{"compound": "rhombohedral perovskite LaAlO3 (11-20)", "system": "5.4 Å thin film", "method": "DFT-PBEsol", "electron affinity (EA) [eV]": 2.19}
{"compound": "SrCd2Sb2 (11-20)", "space_group": "P-3m1", "system": "9.4 Å thin film", "method": "DFT-PBEsol", "electron affinity (EA) [eV]": 3.29}
{"compound": "MgZnSSe (11-20)", "space_group": "P3m1", "system": "6.0 Å thin film", "method": "PBE0@PBE", "electron affinity (EA) [eV]": 2.81}
{"compound": "SrS", "system": "(001) surface slab, ~12 Å thick, outermost Sr replaced by Ba", "method": "DFT-PBEsol", "electron affinity (EA) [eV]": 1.17}
{"compound": "GaAl4As5", "space_group": "Imm2", "system": "(100) surface, 6.1 Å film", "method": "HSE06@PBE", "electron affinity (EA) [eV]": 4.79}
{"compound": "SnSi5", "space_group": "Imm2", "system": "(010) surface, 17.8 Å film, hydrogen-capped", "method": "LAK", "electron affinity (EA) [eV]": 3.46}
{"compound": "HfTiSi4 (110)", "space_group": "F222", "system": "6.3 Å thin film", "method": "DFT-PBEsol", "electron affinity (EA) [eV]": 4.06}
{"compound": "HfZrO4 (010)", "space_group": "Pc", "system": "15.7 Å thin film", "method": "PBE0@PBE", "electron affinity (EA) [eV]": 2.54}
{"compound": "layered perovskite KLaTiO4 (100)", "system": "5.7 Å thin film", "method": "DFT-HSE06", "electron affinity (EA) [eV]": 1.33}
{"compound": "Sn4S4TeSe3", "system": "sheet", "method": "DFT (LDA)", "remark": "doubtful", "electron affinity (EA) [eV]": 5.19}
{"compound": "zinc-blende CdS", "space_group": "F-43m", "system": "(110) surface, 6.2 Å film", "method": "DFT-PBEsol", "electron affinity (EA) [eV]": 4.14, "experiment": "CdS (P63mc): electron affinity 4.5 eV"}
{"compound": "Si3H", "space_group": "P-3m1", "system": "sheet, 2 layers", "method": "DFT-PBEsol", "electron affinity (EA) [eV]": 3.82}
{"compound": "3C-SiC (110)", "space_group": "F-43m", "system": "film thickness: 12.3 Å, termination: H", "method": "DFT-PBEsol", "electron affinity (EA) [eV]": 3.38}
{"compound": "AlBN2 (010)", "space_group": "Cm", "system": "6.7 Å thin film", "method": "DFT-PBE", "electron affinity (EA) [eV]": 3.05}
{"compound": "NaBiSe2 (001)", "space_group": "Fd-3m", "system": "12.1 Å thin film", "method": "DFT (LDA)", "electron affinity (EA) [eV]": 3.73}
{"compound": "PtS2", "space_group": "P-3m1", "system": "two-dimensional crystal, 3-layer stack", "method": "DFT-PBE", "electron affinity (EA) [eV]": 4.83}